DFT results

According to rev-vdW-DF2, a sheet of LiSbO2 [P4mm] (1 layer) has a computed min. direct gap of 2.726 eV.

According to GGA-PBEsol, trigonal Co₃Fe₂Al [P3̄m1] has a near-Fermi-level density of states (DOS, window half-width ≈ 0.4 eV) of 0.549 states/eV per atom, a degree of spin polarisation around EF of -26.70 %, a largest local magnetic moment (spin contribution) of 2.712 Bohr magnetons and a mixing energy relative to FeCo and AlCo in the Pm3̄m structure of -8.921 meV/atom.

According to GGA-PBE, the Sb_Si defect (9-fold site) in trigonal diplatinum silicide [P31m] (substituted fraction x = 1/9) (remark: doubtful: it includes the strain energy of another functional's geometry) has a substitution energy of 2.5 eV.

At the SCAN level, an atomically thin sheet of trigonal PbSiN₂ [P3m1] (2L) (remark: doubtful) shows a workfunction of 6.2 eV.

At the revPBE level, an atomically thin sheet of MoCrAs₂I₂ (remark: doubtful: the cells may differ in a second way, such as a distortion that only some of them made, so their differences needn't come from the stated change) shows a total magnetic moment per atom of 0.4 μB per atom.

According to PET-MAD-S 1.6+D3(BJ) (machine-learned potential), triclinic ordered Ga₂Se₁.₅S₁.₅ [P1] has a compression modulus of 41 GPa.

According to LDA, hexagonal ordered NiSb₀.₅As₀.₅ [P6̄m2] has a computed bandgap energy of 0.0 eV.

According to PW91, the (1 1 1) facet of face-centered cubic copper (4.2 Å thick layer) (remark: doubtful: it includes the strain energy of another functional's geometry) has a surface energy σ of 1.2 J m-2. Experiment gives Cu (Fm-3m) a mean surface energy of 1.72 J/m² (polycrystal).

According to LDA, the Bi_Se defect (next to 3 Nb) in trigonal NbWS₂Se₂ [P3m1] (x_Bi = 25%) has a near-Fermi-level density of states (DOS, window half-width ≈ 0.4 eV) of 0.309 states/eV per atom.

At the PET-OMat-S (machine-learned potential) level, the (0 0 1) facet of tetragonal Al₄Co [I4/m] (5.7 Å thick layer) shows a surface energy σ of 1.1 J m-2.

According to GGA-PBE, a neutral Na vacancy in NaCrN2 [I-42d] (32-atom cell) has a near-Fermi-level density of states (DOS, window half-width ≈ 0.4 eV) of 0.429 states/eV per atom, a degree of spin polarisation around EF of 22.08 %, a M_tot per cell of 5.025 Bohr magnetons and a largest local magnetic moment (spin contribution) of 0.713 Bohr magnetons.

According to GGA-PBE, the neutral Vac_Cu defect in rhombohedral CuAl [R3̄m] (32-atom simulation cell) (remark: doubtful: the k-mesh, or the interpolation on it, may be too coarse) has a near-Fermi-level density of states (DOS, window half-width ≈ 0.4 eV) of 0.323 states/eV per atom.

According to GGA-PBE, the (110) surface of LiZn [Pm-3m] (8.6 Å film) (remark: doubtful: it includes the strain energy of another functional's geometry) has a surface energy σ of 0.6 J m-2.

According to PBE0, cubic Cs₄NBr [P4̄3m] has a computed bandgap energy of 0.5 eV.

At the LDA level, the (0 0 1) facet of NaCl-type hafnium(IV) carbide (11.5 Å thick layer) shows a workfunction of 4.5 eV. Measurements on HfC (Fm-3m) find a work function of 3.4 eV.

At the HSE06@PBE level, an atomically thin sheet of trigonal BiSbI₆ [P312] (2L) shows an EA of 3.8 eV.

At the rev-vdW-DF2 level, rhombohedral ordered InP₀.₅Sb₀.₅ [R3̄m] shows a computed bandgap energy of 0.0 eV.

At the GGA-PBEsol level, Hg substituting for Cu in CuZn2InSe4 [I-42m] (1 in 4) shows a computed E_gap (HOMO-LUMO) of 0.000 eV.

At the GGA-PBE level, the (0 1 0) facet of orthorhombic NbHfC₂ [Pmmn] (4.6 Å thick layer) shows a workfunction of 3.3 eV.

At the r2SCAN+SOC level, the (110) surface of HfPdBi [I4mm] (9.6 Å film) shows a near-Fermi-level density of states (DOS, window half-width ≈ 0.2 eV) of 0.600 states/eV per atom.

At the LDA level, cubic Ni₂Sc [Fd3̄m] shows a near-Fermi-level density of states (DOS, window half-width ≈ 0.4 eV) of 0.783 states/eV per atom.

At the GGA-PBEsol level, the (001) surface of CsI [Fm-3m] (3.8 Å film) shows a mean nearest-neighbour distance of 3.822 Å, a distance between the top and bottom atomic planes of the slab of 0.000 Å and a shortest interatomic distance d_min of 3.822 Å.

At the r²SCAN level, the Hg_In defect in hexagonal FeMnIn₂O₆ [P6̄m2] (substituted fraction x = 1/6) (remark: not the ground state) shows a near-Fermi-level density of states (DOS, window half-width ≈ 0.4 eV) of 0.139 states/eV per atom, a degree of spin polarisation around EF of 62.41 %, a M_tot per cell of 25.99 Bohr magnetons and a largest local magnetic moment (spin contribution) of 3.719 Bohr magnetons.

According to GGA-PBEsol, the neutral Vac_Na defect in monoclinic sodium chromium oxide [C2/m] (32-atom simulation cell) has a mean outward relaxation of the nearest neighbours around the defect of 0.046 Å and a maximum host-atom displacement Δr_max of 0.126 Å.

At the GGA-PBE level, the (112̄0) facet of trigonal ordered In₀.₅Al₀.₅P₀.₅Sb₀.₅ [P3m1] (4.3 Å thick layer) shows a computed bandgap energy of 1.5 eV.

According to GGA-PBEsol, monoclinic ordered Ti₂Mo₀.₅W₀.₅NiSi₄ [Cm] has a near-Fermi-level density of states (DOS, window half-width ≈ 0.4 eV) of 0.445 states/eV per atom and a mixing energy relative to Ti₂MoNiSi₄ and Ti₂WNiSi₄ in the Pm structure of -0.300 meV/atom.

According to GGA-PBE, the (101̄0) facet of trigonal Ga₃LiNa₂S₃Se₃ [P31m] (11.1 Å thick layer) (remark: doubtful: the cells may differ in a second way, such as a distortion that only some of them made, so their differences needn't come from the stated change) has an EA of 3.9 eV.

At the HSE06@PBE level, trigonal ordered In₀.₂₅Ga₀.₇₅Se [P3m1] shows a computed maximum gap around the Fermi energy of 1.234 eV and a computed E_gap (HOMO-LUMO) of 1.234 eV.

According to PW91, the Cd_Ga defect in a sheet of gallium monosulfide (substituted fraction x = 1/18) (remark: doubtful) has an EA of 5.7 eV.

According to GGA-PBEsol, the (112̄0) facet of rhombohedral CdGePAs [R3m] (4.1 Å thick layer) has an EA of 4.4 eV.

According to r²SCAN, orthorhombic SnTiSrBaO₆ [Pmmm] has an average distance between Sr and its 12 nearest neighbours of 2.835 Å.

According to r²SCAN, the (110) surface of SiGeO4 [I41md] (8.6 Å film) has an EA of 5.1 eV.